(110) Al3 Cu1 Pd4 surface (space group P4/mmm), 4.3 Å thick film / PBEsol / work function φ: 4.7 eV
(001) Ge2 La1 Pt1 surface (space group Cmcm), 8.8 Å thick film / HSE06 / work function φ: 3.9 eV
(110) Cu1 Pd2 Sc3 surface (space group P4/mmm), 6.9 Å thick film / r²SCAN+D3(BJ) / work function φ: 3.6 eV
ScAsTe, (010) film, about 8 Å thick (on the ordered crystal's own axes), with Bi for the outermost As / r²SCAN / work function φ: 4.5 eV
(10-10) trititanium aluminide surface (space group P6₃/mmc), 4.9 Å thick film / HSE06 (remark: doubtful) / work function φ: 3.5 eV
beta-H₂CoO₂, two-dimensional structure, 1 monolayer / rev-vdW-DF2 / work function φ: 2.2 eV
(100) Ag1 Ba1 Mg2 Zn1 surface (space group I4mm), 6.8 Å thick film / r²SCAN+SOC / work function φ: 3.1 eV
(100) Mg1 Pt2 Sn1 Sr1 surface (space group I-4m2), 4.3 Å thick film / r²SCAN / work function φ: 3.1 eV
(101) Ca1 Sc4 Zn5 surface (space group P4/mmm), 13.2 Å thick film / HSE06 / work function φ: 3.4 eV
(101) Co1 P1 Ta4 surface (space group P4/mcc), 3.8 Å thick film / PBEsol / work function φ: 4.2 eV
(110) Ir1 Nb2 Pd1 surface (space group P4/mmm), 7.9 Å thick film / LDA / work function φ: 4.2 eV
(100) Ca1 Mn1 P2 Rh1 surface (space group I-4m2), 7.9 Å thick film / MS-B86bl (remark: doubtful) / work function φ: 3.8 eV
(010) S2 Se1 Sn6 Te3 surface (space group C2/m), 6.4 Å thick film / PBEsol (remark: doubtful) / work function φ: 4.2 eV
HfZr2TiN4 (space group P3m1), (11-20) surface, 7.7 Å film / MS1 / work function φ: 3.8 eV
(001) Co3 Fe1 Ge1 surface (space group Cmcm), 5.9 Å thick film / MS-B86bl / work function φ: 4.5 eV
(001) osmium disilicide surface (space group Cmce), 10.3 Å thick film / HISS / work function φ: 4.9 eV
(100) Ge2 Hf1 Ta2 surface (space group P4/mbm), 13.9 Å thick film / r²SCAN / work function φ: 4.4 eV
(001) Ca1 Sn1 Zn1 surface (space group Pnma), 15.9 Å thick film / AM05 (remark: doubtful) / work function φ: 1.9 eV
(100) Ag2 Ba1 Ga1 Sn1 surface (space group P4/nmm), 7.1 Å thick film / PBEsol / work function φ: 3.5 eV
Ta5Rh4Pt (space group P4/mmm), (101) surface, 11.2 Å film / PBEsol / work function φ: 4.2 eV
(110) Ba5 Mg1 Sr4 surface (space group P4/mmm), 9.2 Å thick film / LDA / work function φ: 1.0 eV
(110) Au1 Ta3 surface (space group P4/mmm), 4.8 Å thick film / HSE06 / work function φ: 4.5 eV
(110) Hf1 Mg1 Pd1 Zr1 surface (space group P4mm), 6.9 Å thick film / HSE06 / work function φ: 3.7 eV
(101) triuranium silicide surface (space group I4/mcm), 9.7 Å thick film / r²SCAN+SOC / work function φ: 3.6 eV
Pt4In (space group I4/m), (100) surface, 6.3 Å film / mBEEF / work function φ: 5.2 eV
(001) Mo3 W4 surface (space group C2/m), 5.2 Å thick film / BEEF-vdW / work function φ: 4.2 eV
Fe2CoPdNi2 (space group C2/m), (100) surface, 3.8 Å film / PBEsol / work function φ: 4.3 eV
(100) Ni2 P2 Yb1 surface (space group I4/mmm), 7.7 Å thick film / HSE06 / work function φ: 4.0 eV
(110) Pd3 Ru1 Sc4 surface (space group P4/mmm), 11.3 Å thick film / HISS / work function φ: 3.8 eV
(001) Ge1 Ti1 V1 surface (space group P4/nmm), 21.0 Å thick film / BLYP / work function φ: 3.0 eV
(100) Bi1 Pd3 surface (space group Pmma), 16.4 Å thick film / HSE12 / work function φ: 4.6 eV
Ti6CoCu (space group I4/mmm), (100) surface, 4.2 Å film / PBEsol / work function φ: 4.1 eV